Compound	Symmetry	System	Functional	Remark	Result
Hf3SnS8	P2/m	-	r2SCANh	-	calculated widest gap near the Fermi level 1.216 eV; calculated gap between filled and empty levels 1.216 eV
Mg3La4Ag	P4/mmm	Ag-site Hg (HgAg), 1 of 4 replaced	r2SCAN meta-GGA	-	density of states within about 0.4 eV of the Fermi level 0.999 states/eV per atom
(110) Rh4Cu surface	I4/m	4.2-Å-thick slab	HSE06 hybrid DFT	-	work function 4.67 eV
PdPtNi2Ge2	P4mm	-	r2SCAN+SOC	-	density of states within about 0.4 eV of the Fermi level 0.234 states/eV per atom
SrB2MnO6	R-3	-	PBEsol+DMFT	-	largest lasting moment of a d shell in the paramagnet 2.985 μB; largest instantaneous moment of a d shell 3.175 μB
PtSSe	C2/m	two-dimensional crystal, 3-layer	HSE12	-	calculated band gap 1.42 eV
Cu2NiPd4	C2/m	-	DFT (PBEsol)	-	density of states within about 0.4 eV of the Fermi level 1.196 states/eV per atom; spin polarisation near the Fermi level -26.44 %; largest spin moment on one atom 0.672 μB; energy of mixing from Cu2Pd5 and Cu2Ni5 in the C2/m structure 10.61 meV/atom
In4B4P2SbAs5	I-42m	-	PET-OMAD-S (machine-learned potential)	-	longitudinal speed of sound in a polycrystal 4.944 km/s; transverse speed of sound in a polycrystal 2.693 km/s; elastic Debye temperature 328.9 K
Ni3Sn	P6_3/mmc	Ni-site Cd (CdNi), 1 of 18 replaced	HSE06 hybrid DFT	-	substitution energy 0.81 eV
NiAu	-	thin (001)-oriented layer, thickness of about 14 Å, with substitution of the outermost Au by Cu	MS0	doubtful	work function 4.23 eV
ordered Ca3Sn0.25Si0.75O	Im-3m	-	DFT (PBEsol)	-	elastic Debye temperature 497.3 K
(100) RuNiCuAl2 surface	I4mm	7.4-Å-thick slab	r2SCAN meta-GGA	-	density of states within about 0.2 eV of the Fermi level 0.564 states/eV per atom
Ca3Zn8In3	C2/m	Ga substituting for In (8-fold site), 1 in 6	DFT-LDA	doubtful: it includes the strain energy of another functional's geometry	substitution energy -0.05 eV
Ca3Mg2Cu2P4	P-3m1	neutral Cu vacancy, 33-atom cell	HSE06 hybrid DFT	-	calculated widest gap near the Fermi level 0.880 eV; calculated gap between filled and empty levels 0.000 eV
ordered Ge0.5Si0.5O2	Cmmm	O-site S (SO) (next to 2 Ge and 1 Si), 1 of 32 replaced	HSE06 hybrid DFT	-	substitution energy 6.53 eV
Ag2BiO3	Pnn2	-	MACE-MPA-0 (machine-learned potential)	-	formation energy -0.71 eV per atom
(010) SnSi6C surface	Cm	3.6-Å-thick slab	HSE06 hybrid DFT	-	calculated band gap 0.96 eV
(10-10) Mn2Ge surface	P6_3/mmc	3.6-Å-thick slab	r2SCAN meta-GGA	-	density of states within about 0.2 eV of the Fermi level 0.692 states/eV per atom; spin polarisation near the Fermi level -35.71 %; largest spin moment on one atom 3.836 μB
ordered Al0.375In0.625P	C2/m	-	PET-OMat-S (machine-learned potential)	-	elastic Debye temperature 256.4 K
V8W	I4/mmm	vanadium-site Nb (Nb(V)) (14-fold site), 1 of 24 replaced	r2SCAN+rVV10	-	density of states within about 0.4 eV of the Fermi level 1.393 states/eV per atom
Cr4Al13Si4	I-4m2	Si-site Sn (SnSi), 1 of 8 replaced	r2SCAN meta-GGA	-	density of states within about 0.4 eV of the Fermi level 0.315 states/eV per atom; spin polarisation near the Fermi level 5.82 %; net spin moment of the cell 4.614 μB; largest spin moment on one atom 0.863 μB
YSc4In3N8	Pm	neutral missing N atom (VN) (site 2 of 8), simulation box of 32 atoms	r2SCAN meta-GGA	doubtful: the moment doesn't fit the electron count, so bands are partly filled on this k-mesh	net spin moment of the cell 0.721 μB; largest spin moment on one atom 0.074 μB
(110) VFeGa surface	I4mm	10.0-Å-thick slab	r2SCAN meta-GGA	-	density of states within about 0.2 eV of the Fermi level 0.857 states/eV per atom
YMn2Ge2	I4/mmm	-	DFT (PBEsol)	-	magnetic moment 0.76 μB per atom